Calculated properties

compound; symmetry; system; theory; remark; result
Sc3SiN2; P63/mmc, #194; -; r2SCAN meta-GGA; -; magnetic moment per atom 0.00 μ_B/atom
Cd3In2Se6; P3m1, #156; -; r²SCAN+rVV10; -; magnetic moment per atom 0.00 μ_B/atom
BaY2O4; Pnma, #62; -; the study of doping limits (r²SCAN, against HSE06's band edges); -; "upper limit of the Fermi level under n-type doping, measured down from the CBM 0.11 eV; p-type doping limit above the VBM 0.70 eV"
Fe3Co4Si; I4/mmm, #139; -; r2SCAN meta-GGA; -; "√⟨v_F²⟩ 8.04 10⁵ m/s; plasma frequency along the a axis 5.76 eV; ωp,b 5.76 eV; plasma frequency ωp along c 5.55 eV"
IrIn3; Pnma, #62; -; r2SCAN meta-GGA; -; formation energy from the elements -0.27 eV/atom
Zr4Ir2N(100) slab; Fd-3m, #227; -; r2SCAN meta-GGA; -; work function φ 3.44 eV
Sr8As5I; I-4, #82; -; r²SCAN+rVV10; -; CBM effective mass 1.34 m0
Cu2MgGeSe2S2; C2, #5; -; r2SCAN meta-GGA; -; "modulus of rigidity (G) 28 GPa; Young's modulus E 73 GPa"
Ta3Al2N; P4132; (310) surface; r²SCAN+rVV10; -; E_surf 2.73 J/m²
Hf2PbB(10-12) slab; P63/mmc, #194; -; r2SCAN meta-GGA; -; E_surf 1.90 J/m²
TaGe; P213, #198; -; DFT (PBEsol); -; compression modulus 190 GPa
full-Heusler Co2TiGe(110) slab; -; -; RPBE; on (110), next to Co and Ti; dissociative chemisorption energy of NH3 with fragments on neighbouring sites at the RPBE level -1.39 eV
LiGdCu2Sb2; P3m1, #156; -; r2SCAN meta-GGA; -; V/N 20.1 Å^3/atom
CoIr2; Immm; -; r2SCAN meta-GGA; -; compression modulus 301 GPa
ScV3O9(10-2) slab; P21, #4; -; HSE06, as a correction to r²SCAN+rVV10; -; "HSE06 ionization potential 8.66 eV; EA (HSE06, most stable surface) 5.58 eV"
Mn2AlCr3Se8; R-3m, #166; -; r²SCAN+rVV10; -; computed band gap Eg 0.65 eV
TlInS2-III; P63/mmc; (10-10) surface; HSE06, as a correction to r²SCAN+rVV10; -; "HSE06 ionization potential 4.63 eV; HSE06 electron affinity 3.87 eV"
Ag3Sn2Ge3P6; I-43m, #217; -; r2SCAN meta-GGA; -; ε_elec from r2SCAN 21.67
ThMn2Co3(21-30) slab; P6/mmm, #191; -; r2SCAN meta-GGA; -; work function φ 3.41 eV
GaZrSe; P4/nmm, #129; -; r²SCAN+rVV10; -; "modulus of rigidity (G) 46 GPa; Young's modulus E 120 GPa"
Ca2Mn3O8; C2/m, #12; -; r2SCAN meta-GGA; -; lowest optical phonon frequency at Γ 193 cm^-1
BaGeTeO6; P312, #149; -; HSE06 hybrid DFT; -; computed minimum direct band gap 5.25 eV
CuHg2GaSe4(101) slab; I-4, #82; -; r2SCAN meta-GGA; -; E_surf 0.38 J/m²
FeNbS3; P21/m, #11; -; r²SCAN+rVV10; -; compression modulus 38 GPa
Ag5Al4; Cmcm, #63; -; r2SCAN meta-GGA; -; "crystallographic density Dx 7.29 g/cm3; formation energy with respect to competing phases 28 meV per atom; atomization energy per atom 3.21 eV/atom; Fermi-level density of states 0.22 per eV per atom"
Co2Ni4Cu; R-3m, #166; -; r2SCAN meta-GGA; -; "crystallographic density Dx 9.23 g/cm3; formation energy with respect to competing phases 31 meV per atom; atomization energy per atom 4.55 eV/atom; Fermi-level density of states 0.91 per eV per atom"
TaNbN; P4/nmm, #129; -; r2SCAN meta-GGA; -; V/N 13.1 Å^3/atom
MgPd14Pt; P4/mmm, #123; -; r2SCAN meta-GGA; -; formation energy from the elements -0.14 eV/atom
CdTe(110) slab; -; -; the study of adsorption in HSE06+D4 (starting from r²SCAN+rVV10's structures); -; ΔE_ads(CO) at the HSE06-D4 level -0.28 eV
As3Se4(001) slab; C2/m, #12; -; r²SCAN+rVV10; -; work function φ 4.72 eV
CdZn15Ta8N24; P1, #1; -; r²SCANh; -; formation energy from the elements -0.69 eV/atom
CoGa2O4; P4122, #91; -; r2SCAN meta-GGA; -; "maximum local moment m_max 2.57 μ_B; saturation magnetisation μ_0M_s 0.24 T"